crystal & space group & functional & result \\
\hline
BaPt2O4 & No. 88 & DFT (r2SCAN) & nearest-neighbour bond length d(Pt–O) 1.96 angstrom; nearest-neighbour bond length d(Ba–O) 2.68 angstrom \\
Cu7Se2S2 & No. 65 & DFT (r2SCAN) & nearest-neighbour bond length d(Cu–S) 2.16 angstrom; nearest-neighbour bond length d(Cu–Se) 2.46 angstrom \\
La4YSc & No. 65 & DFT (r2SCAN) & nearest-neighbour bond length d(La–Sc) 3.66 angstrom; nearest-neighbour bond length d(La–Y) 3.66 angstrom \\
Cs2Li2TiS4 & No. 132 & r2SCAN+rVV10 & nearest-neighbour bond length d(Ti–S) 2.26 angstrom; nearest-neighbour bond length d(Li–S) 2.47 angstrom; nearest-neighbour bond length d(Cs–S) 3.63 angstrom \\
PdTeI2 & No. 2 & r2SCAN+rVV10 & nearest-neighbour bond length d(Pd–Te) 2.60 angstrom; nearest-neighbour bond length d(Pd–I) 2.74 angstrom; nearest-neighbour bond length d(Te–I) 2.88 angstrom \\
HfGe & No. 225 & DFT (r2SCAN) & nearest-neighbour bond length d(Hf–Ge) 2.71 angstrom \\
CeFe2GeN & No. 63 & DFT (r2SCAN) & nearest-neighbour bond length d(Fe–N) 1.88 angstrom; nearest-neighbour bond length d(Fe–Ge) 2.46 angstrom; nearest-neighbour bond length d(Ce–N) 2.63 angstrom \\
Cu3TiO4 & No. 14 & r2SCAN+U & nearest-neighbour bond length d(Cu–O) 1.81 angstrom; nearest-neighbour bond length d(Ti–O) 1.92 angstrom \\